Calculated properties

nickel monosilicide in Pnma, Ga dopant on a Si site (Ga_Si), MnP type structure, 96-site supercell by DFT (r2SCAN) => highest principal value of the elastic dipole tensor 3.3 eV